When O-site C (6-fold site) in Ba3SrTa2O9 (space group P-3m1) (3.7% C doping) is calculated with DFT (PBEsol), the net spin moment of the cell is 2 μB.